formula, space group, system, functional, result, experimental value
RhSm2Ca5, C2/m, (100) facet, PBEsol, γ_surf 0.6 J m-2, -
Be2GeO4, Pnma, temperature: 300, r2SCAN, "max. principal κL (300 K, BTE, r2SCAN) 53.92 W m⁻¹ K⁻¹; Tr(κL)/3 of the isotopically pure material at 300 K (BTE, r2SCAN functional) 47.86 W m⁻¹ K⁻¹; Γ_4ph/Γ_total of heat-carrying phonons at 300 K (r2SCAN, BTE) 2.0 %; cutoff MFP giving half of the total lattice thermal conductivity at 300 K by the BTE with the r2SCAN meta-GGA 167.7 nm; phononic thermal conductivity κph parallel to the crystallographic a axis at 300 K from the BTE at the r2SCAN level 35.85 W m⁻¹ K⁻¹; b-axis lattice thermal conductivity at 300 K from the Boltzmann transport equation with r2SCAN 43.93 W m⁻¹ K⁻¹", -
VRuIr6, Pm-3m, -, r2SCAN, formation energy -0.3 eV atom⁻¹, -
Zn14Cu3Ca2, R-3m, (21-31) facet, r2SCAN, γ_surf 1.2 J m-2, -
Mo3Sc4, R-3, -, revTPSS, mass density 5.87 g cm⁻³; DOS at EF 1.24 per eV per atom, -
TaBaO3, Pm-3m, -, r2SCAN, reflectance difference between polarizations at 633 nm 0 points; avg. imaginary dielectric constant from band-to-band transitions (800–2500 nm) 0.2; ⟨σ_abs⟩/V over the 700–1350 nm band for a small sphere in H₂O 48.2 μm² per μm³; ⟨σ_abs⟩/V over the 400–700 nm band for a small sphere in H₂O 18.3 μm² per μm³, -
Pd3MgO7, R-3, -, r2SCAN, compression modulus 96 GPa, -
ZnNiP2O7, P21/c, -, r2SCAN+U, compression modulus 131 GPa, -
YCaSi4, I-4m2, -, r2SCAN, mass density 3.34 g cm⁻³; E_compound − E_competing phases 43 meV/atom; cohesion energy 4.64 eV atom⁻¹; DOS at EF 0.32 per eV per atom, -
Sc12C5S7, P2/m, -, r2SCAN, G 94 GPa; elastic modulus 226 GPa, -
monoclinic titanium(II) oxide, -, -, PBEsol, formation energy -2.6 eV atom⁻¹, "formation enthalpy = -542.7 kJ/mol, or -2.812 eV/atom (monoclinic, 298 K)"
WHf6O6N6, R-3, -, r2SCAN, calculated smallest direct gap 2.24 eV, -
GaAgTeS, Pna21, -, r2SCAN, G 19 GPa; elastic modulus 51 GPa, -
diboron trioxide (B2O3), Fdd2, -, HSE06, magnetic moment per atom 0.0 μB/atom, -
Th2Y2N3, R-3m, -, r2SCAN, mass density 8.82 g cm⁻³; cohesion energy 6.43 eV atom⁻¹; DOS at EF 0.148 per eV per atom, -
MgGeTeO6, P312, "temperature: 300, grain: 20", Boltzmann equation in r2SCAN, "average lattice thermal conductivity at 300 K from the Boltzmann transport equation with r2SCAN 12.91 W m⁻¹ K⁻¹; worst-direction phonon thermal conductivity kph at 300 K (Boltzmann transport, r2SCAN) 7.02 W m⁻¹ K⁻¹; r2SCAN Boltzmann-transport lattice thermal conductivity anisotropy (highest/lowest direction) at 300 K 2.26; average phonon linewidth-to-frequency ratio at 300 K from the Boltzmann transport equation with r2SCAN 1.20 %; proportion of κL due to wave-like phonon tunnelling at 300 K (Boltzmann equation, r2SCAN) 1.92 %; mean phonon thermal conductivity κph at 300 K and 20 nm grain size calculated with the r2SCAN functional 4.7 W m⁻¹ K⁻¹", -
Sn2ZrO6, Pmn21, -, HSE06, calculated electronic band gap 3.4 eV, -
Cu3Y3O8, P21, -, r2SCAN+U, mass density 5.18 g cm⁻³; E_compound − E_competing phases 58 meV/atom, -
ordered LiW2O4I1.5Br3.5, P-1, -, r2SCAN, cell volume per atom 25 A^3/atom, -
scandium monocarbide (ScC), Immm, -, PBEsol, formation energy -0.4 eV atom⁻¹, -
CaScB3O7, Cmm2, -, r2SCAN, compression modulus 204 GPa, -
ordered AgGa0.5Al1.5, P-3m1, -, r2SCAN, cell volume per atom 17 A^3/atom, -
In2TlI3, P-3m1, (10-10) facet, r2SCAN+rVV10, γ_surf 0.2 J m-2, -
VFeF4, Cmmm, -, r2SCAN+U, largest local moment 3.46 μ_B; magnetisation μ0M 0.16 T; energetic preference for ferromagnetism over the lowest-lying alternative ordering -20 meV per magnetic atom, -
Ti2InO5, C2/m, "gap: HSE06, wavelength: 248, period: 100, width: 30, height: 150", "r2SCAN with the gap of HSE06, with independent particles", film n at 248 nm 2.75; thin-film extinction coefficient (k) at λ = 248 nm 1.24, -
SrCa6Pd3O12, P2/c, -, r2SCAN, formation energy -2.3 eV atom⁻¹, -
Mg4CuAg2Li5Ge4Te16, P1, -, "r2SCAN with the gap of HSE06, with independent particles", thin-film extinction coefficient (k) at λ = 248 nm 1.53; film n at 248 nm 2.70, -
Mg2B2O, R-3m, -, r2SCAN, cell volume per atom 10 A^3/atom, -
Po2Te3, P3121, -, PBEsol, compression modulus 38 GPa, -
Cr2MnNiO6, R3, -, r2SCAN+U, largest local moment 2.95 μ_B; magnetisation μ0M 0.85 T; energetic preference for ferromagnetism over the lowest-lying alternative ordering -32 meV per magnetic atom, -
CsHgGaSe3, C2/c, -, r2SCAN+rVV10, cell volume per atom 31 A^3/atom, -
Ga2Ba3Ge4, Cmcm, -, r2SCAN, mass density 5.58 g cm⁻³; E_compound − E_competing phases 12 meV/atom; cohesion energy 3.66 eV atom⁻¹; DOS at EF 0.35 per eV per atom, -